| Formula | Symmetry | Case | Theory | Remark | Surface formation energy [J/m2] |
|---|---|---|---|---|---|
| CsRb3Cd4Cl12(120) | Pm | - | r2SCAN+rVV10 | - | 0.35 |
| Ho15Ga29Sb(001) | Cm | - | r²SCAN | - | 0.96 |
| Al2OTe2(0001) | P-3m1 | - | r2SCAN+rVV10 | - | 0.11 |
| CuZn2Ta2N5 | Cmc21 | (010) surface | r²SCAN | - | 1.49 |
| Ta3W8N18(100) | Amm2 | - | GGA-PBEsol | - | 2.18 |
| AgAu6Sc7O14(-3122) | P-1 | - | r²SCAN | - | 0.82 |
| Mg2Cu3Be(210) | P4332 | - | r²SCAN | - | 1.58 |
| germanium disulfide(11-22) | P3221 | - | r2SCAN+rVV10 | may be polar | 0.37 |
| La32CTe23(110) | I-4 | - | r2SCAN+rVV10 | perhaps lowered by a distortion | 0.91 |
| BaMg2Ga2N4 | P4/m | (110) surface | r²SCAN | - | 1.03 |
| RbTbS2(10-17) | R-3m | - | r²SCAN | - | 0.47 |
| LaAlBr6 | P4122 | (201) surface | r²SCAN | - | 0.10 |
| copper strontium tin selenide(010) | Ama2 | - | r²SCAN | - | 0.47 |
| gallium(III) sulfide(130) | Imm2 | - | r²SCAN | - | 0.48 |
| Rb3GdSc2O6 | P63/mcm | (11-22) surface | r²SCAN | - | 0.72 |
| NaGaGeO4(210) | Pna21 | - | r²SCAN | - | 0.96 |
| RuBi2(120) | Pnnm | - | r2SCAN+rVV10 | - | 1.24 |
| Sr3IrO6 | P21/c | (100) surface | r²SCAN | perhaps lowered by a distortion | 1.08 |
| CuCrO4 | P21/m | (011) surface | r2SCAN+U+rVV10 | - | 0.59 |
| ScZr2N3 | Pnma | (203) surface | r²SCAN | - | 1.57 |
| CuP15(011) | P21/c | - | r²SCAN | - | 0.10 |
| In2GaAlAs4 | I-4 | (110) surface | r²SCAN | - | 0.67 |
| La4Ir2O9(10-12) | P321 | - | r²SCAN | may be polar | 1.13 |
| LuNi3B2(110) | Cmmm | no spin | r²SCAN | - | 2.19 |
| Heusler Pd2HfSn(211) | - | - | GGA-PBEsol | - | 1.60 |
| MnSbS2Br(001) | C2/m | - | r2SCAN+U+rVV10 | - | 0.32 |
| scandium pyrogermanate(110) | C2/c | - | r²SCAN | - | 0.97 |
| Ba2Lu2Se5(112) | Cmc21 | - | r²SCAN | - | 0.57 |
| CsPa3O2N4(001) | P21/m | - | r2SCAN+rVV10 | may be polar | 1.23 |
| ordered CdTe0.75Se0.25(122) | Pmm2 | - | r2SCAN+rVV10 | - | 0.39 |
| YRu2B2 | Fddd | (110) surface | r²SCAN | - | 2.11 |
| Mg4NiV3P16O48(110) | P-1 | - | r2SCAN+U | may be polar | 0.94 |